Q: What does rev-vdW-DF2 give for Cu3AuN (Pm-3m)?
A: The formation energy is 0.15 eV per atom.